First-principles data

HCOOH adsorbed on Mo(110) with an Cl precoverage of 5.3 nm⁻², cell cross-section 1.12 nm^2 / rev-vdW-DF2 (remark: the layer rearranges into a higher form than its reference, and a lower one may exist) / total net Bader charge summed over the adsorbate atoms: -0.96 e / adsorption-induced work function change: -0.19 eV / highest harmonic vibrational frequency of the adsorbate: 3449 cm-1
Al2SiO5 with an amorphous structure, reaction Al-O + HF → Al-F + H-O of one molecule with one Al-O bond, one representative bond, d(Al–O) = 1.8 Å, forming ∠Al–O–Al = 123° and 127°, attacked Al bound to 4 O, leaving O to 3 Al / r²SCAN+rVV10 (remark: this method missed its lab check on reaction energies; a learned potential made the glass; other bonds change too; the search is unsure in glasses with a metal; the molecule falls apart with no barrier; the attacked bond doesn't fully break) / ΔE_rxn (vs. free molecule + empty glass, negative = favourable): 0.00 eV
SnNi2Zr2 (space group P4/mbm, #127) / r²SCAN with spin–orbit coupling (remark: not checked against measurements; the lattice has imaginary phonons at 295 K in one or more functionals) / ballistic conductance per unit area across the (001) plane: 0.717 ×10¹⁵ S/m² / ballistic conductance per unit area across the (100) plane: 0.277 ×10¹⁵ S/m² / ballistic conductance per unit area across the (110) plane: 0.266 ×10¹⁵ S/m² / ballistic conductance per unit area across the (101) plane: 0.656 ×10¹⁵ S/m² / ballistic conductance per unit area across the (111) plane: 0.610 ×10¹⁵ S/m² / ballistic conductance per area, mean over all planes: 0.448 ×10¹⁵ S/m²
the transition state of the gas-phase protolysis WF6 + H2O2 → W(OOH)F5 + HF, singlet path / ωB97X-D3(BJ) / distance between the H and F atoms of the bond being made: 1.04 Å / Mayer bond order of the forming H-F bond: 0.67
clean Cu(111), surface Cu atom (bonded to 9 Cu, and to Si of the adsorbate; level with the adsorbate-free surface's top heavy atom; one of 2 alike) beside reacted SiMe2Cl2 (split into C2H6ClSi (on Cu) and Cl (on Cu)), surface coverage 1.14 nm⁻² / r²SCAN ΔSCF on r²SCAN+rVV10 geometries (remark: its lab check passed, but had no case like this; other products may be lower) / EB(Cu 2p3/2) (EF = 0, calibrated to one experimental line): 932.85 eV / ΔBE(Cu 2p3/2) vs. the substrate peak: 0.05 eV / initial-state contribution to the substrate-referenced copper 2p3/2 binding-energy shift: 0.04 eV / screening component of the substrate-referenced copper 2p3/2 binding-energy shift: 0.01 eV
amorphous indium gallium zinc oxide with an atomic ratio of In:Ga:Zn = 5:1:6, Zn atom (neighbours O at 1.98, 2.03, 2.08, 2.15 and 2.49 Å; nearest metal Zn at 2.91 Å; 3.92 Å from the defect) at an O vacancy (charge +1; the missing O was bonded to 1 In, 1 Ga and 2 Zn; nearest metals Ga at 1.6 Å, In at 2.1 Å, Zn at 2.2 Å, Zn at 2.9 Å and Zn at 2.9 Å) / LAK on r²SCAN geometries (remark: a learned potential made the glass; it may ionize in a larger cell; this form is never the stable one in HSE06) / atomic s spin population ρs in the PAW sphere: 0.003 electrons / p component of the local spin magnetization in the PAW sphere: 0.003 electrons / d component of the site-projected spin magnetisation (PAW sphere): 0.003 electrons
clean TiN(100) surface, reaction RuO4 → RuO4* (between the inhibitors) at a full inhibitor layer of benzotriazole (bound by benzotriazole → C6H4N3* + ½ H2; 5.0 per nm²), less one molecule per cell,, simulation cell cross-section 1.78 nm² / optB88-vdW//r²SCAN+rVV10 (remark: not checked against measurements; the adsorbed precursor is ionized, so this holds only at about one per cell; the top may be a constrained point on the way into the layer) / energy barrier with respect to the adsorbed state: 0.95 eV
α-Si3N4 (space group P31c), interstitial Na / hybrid DFT (HSE06) (remark: the carriers may be the host's own; a lower state may be missing; a further charge may be stable; this method missed its lab check) / single stable charge state of the dopant: 1 e